Simulation summary

Within PBE0@PBE, AlGaN2 (Pmn2_1, no. 31) (ε_biax = +3% in the (100) plane) is found to have a calculated smallest valence-to-conduction band gap at the same k-point of 4.303 eV.
Zr2WGe6 (C222) was studied in PBEsol, where its electronic DOS in a window of about ±0.2 eV centered on the Fermi energy equals 0.271 states/eV per atom.
Ga6Sb5As (P3m1) was studied in PBE0 (remark: doubtful: the step to a band edge, which was taken from another method's bands, may not hold here), where its calculated smallest valence-to-conduction band gap at the same k-point equals 0.767 eV.
SiCO4 (P2_1, no. 4) (ε_biax = -1.2% in the (001) plane) was studied in PBEsol, where its maximum first-shell bond length around oxygen equals 1.636 angstrom and its out-of-plane strain ε⊥ for the (001) orientation equals 0.631 %.
MnZn6 (Cmmm) was studied in MS2, where its mean atomic volume equals 14.6 Å³ per atom.
Within rev-vdW-DF2, NbZr4N5 (R-3m, no. 166) is found to have an electronic DOS in a window of about ±0.2 eV centered on the Fermi energy of 0.334 states/eV per atom.
Within r²SCAN+D3(BJ), Al2SeS (P-3m1, no. 164) is found to have a calculated E_gap of 1.58 eV.
HfSiC2 (P3m1, no. 156) was studied in PET-MAD-S 1.6 (machine-learned potential), where its shear modulus (VRH average) equals 74.64 GPa, its Hill Young's modulus EH equals 195.1 GPa, its elastic modulus C11 equals 303.3 GPa, its elastic modulus C12 equals 95.74 GPa, its elastic modulus C13 equals 89.14 GPa and its elastic modulus C33 equals 367.7 GPa.
Within PBE, LiNaC2 (Imm2, no. 44) is found to have a b of 5.097 angstrom, a cell length c of 5.974 angstrom, a theoretical density of 1.456 g/cm3 and a mean nearest-neighbor separation of 1.826 angstrom.
Ga2Ir2Y3Sb2 (C2/m, no. 12) was studied in PBE (remark: doubtful: it includes the strain energy of another functional's geometry), where its E_f equals -0.68 eV atom⁻¹.
A two-dimensional crystal of Ga2STe2 (at the lattice parameters of Sb2STe2) was studied in PBE (remark: doubtful), where its workfunction equals 6.01 eV.
Within MACE-MPA-0 (machine-learned potential), ZnTe (P6_422, no. 181) (ε_biax = +1.5% in the (0001) plane) is found to have a total energy per atom referenced to zero strain of 2.407 meV per atom and an average in-plane stress (tensile positive) of 0.962 GPa.